Calculated properties

crystal; symmetry; theory; result
Al₅Ni₄Pt; P4/mmm; r²SCAN; density of states N(E) averaged over approximately E_F ± 0.2 eV 0.393 states/eV per atom
Cl₆CsMnNi; P312; v2-sregTM; "density of states N(E) averaged over approximately E_F ± 0.2 eV 0.547 states/eV per atom; electron spin polarization in an energy window around E_F 100 %; largest atomic spin magnetic moment 3.724 μ_B"
RuNi2Al3; P4/mmm; r²SCAN; density of states N(E) averaged over approximately E_F ± 0.2 eV 0.337 states/eV per atom
PdRuSc₂; Fm3̄m; LDA; "density of states N(E) averaged over approximately E_F ± 0.2 eV 0.382 states/eV per atom; mean Fermi velocity ⟨v_F⟩ 4.680 10⁵ m/s"